Computed values

formula  case  method  remark  result
BH$_{3}$ adsorbed on Ru(0001) already carrying 5.9 Cl adatoms per square nanometre  supercell area of 1.02 nm²  rev-vdW-DF2  -  net adsorbate charge (Bader partitioning of the electron density) -0.23 e; ΔWF on adsorption 0.11 eV; upper end of the adsorbate's harmonic vibrational spectrum 2506 cm⁻¹
atomic H adsorbed on α-cristobalite SiO2(101) with 4.9 single silanols per nm²  adsorbate loading of 0.61 per nm²  r²SCAN+rVV10  -  Bader net charge on the adsorbed molecule or its fragments 0.01 e; VL shift upon adsorption 0.00 eV; absolute Hirshfeld spin moment of the adsorbate 0.89 μ_B
further O atom added to Ir(111) with an existing O coverage of 5.0 atoms nm⁻²  supercell area of 1.61 nm²  rev-vdW-DF2  -  net adsorbate charge (Bader partitioning of the electron density) -0.75 e; ΔWF on adsorption 0.03 eV; upper end of the adsorbate's harmonic vibrational spectrum 497 cm⁻¹
MoO$_{2}$Cl$_{2}$ adsorbed on the hydroxylated monoclinic HfO$_{2}$ (001) surface (7.6 bridging OH/nm²)  molecularly adsorbed at 0.95 per nm²  r²SCAN+rVV10  -  Bader net charge on the adsorbed molecule or its fragments -0.25 e; VL shift upon adsorption 0.58 eV
SiHN(CH3)2 adsorbed on Mo(111)  -  rev-vdW-DF2  -  net adsorbate charge (Bader partitioning of the electron density) -0.60 e; work function shift on adsorption at 1 adsorbate per 1.2 nm² -0.42 eV; upper end of the adsorbate's harmonic vibrational spectrum 2980 cm⁻¹
O$_{2}$ adsorbed on Rh(111) already carrying 9.9 O adatoms per square nanometre  supercell area of 1.01 nm²  rev-vdW-DF2  the layer rearranges into a higher form than its reference, and a lower one may exist; the search may have missed a lower arrangement of the layer  net adsorbate charge (Bader partitioning of the electron density) -0.53 e; ΔWF on adsorption 0.13 eV; upper end of the adsorbate's harmonic vibrational spectrum 855 cm⁻¹
CHF$_{3}$ on amorphous Al$_{2}$O$_{3}$ with 7.2 OH/nm²  molecularly adsorbed at 0.90 per nm²  r²SCAN+rVV10  one small patch, and a learned potential made the glass; the surface is metastable, as it has a lower form  Bader net charge on the adsorbed molecule or its fragments -0.03 e; VL shift upon adsorption 0.03 eV
surface-bound BO on aluminum-terminated θ-CuAl$_{2}$(001)  -  rev-vdW-DF2  -  net adsorbate charge (Bader partitioning of the electron density) -1.62 e; work function shift on adsorption at 1 adsorbate per 1.46 nm² 0.19 eV; upper end of the adsorbate's harmonic vibrational spectrum 1287 cm⁻¹